First-principles data

Compound & Space group & Theory & Remark & Heat of formation [eV per atom] \\
\hline
EuCo₈P₅ & Pmmn & PBE+U & - & -0.68 \\
CuBiNF & R3m & rev-vdW-DF2 & - & -0.23 \\
RbLiIBr & R3m & r2SCAN+D4 & - & -1.79 \\
ZrSiGe2 & R3m & PET-MAD-S 1.6 (machine-learned potential) & - & 0.25 \\
Be₂LuN₂Cl & P-6m2 & PET-OMAD-S+D3(BJ) (machine-learned potential) & - & -1.16 \\
Sn₃N₄ & I-43d & WC & - & 0.23 \\
Cs₂SnBr₃I₃ & Fmm2 & PET-OMat-S (machine-learned potential) & - & -1.23 \\
SnSiO₄ & C2 & rSCAN & doubtful: it includes the strain energy of another functional's geometry & -2.26 \\
Pb₂ZrTiO₆ & I4/m & r2SCAN meta-GGA & - & -2.61 \\
HfMoN2 & P-3m1 & r2SCAN meta-GGA & - & -1.01 \\
PbSnCdTe₃ & I4mm & RPBE & doubtful: it includes the strain energy of another functional's geometry & -0.28 \\
NiCu₂ & Immm & rSCAN & doubtful: it includes the strain energy of another functional's geometry & 0.04 \\
NiMo & P-6m2 & rev-vdW-DF2 & - & 0.13 \\
ZrHfO4 & P-4m2 & DFT (PBEsol) & - & -3.59 \\
TiMo & R-3m & DFT (PBE) & doubtful: it includes the strain energy of another functional's geometry & 0.19 \\
Ga2SeS & R3m & DFT-LDA & - & -0.66 \\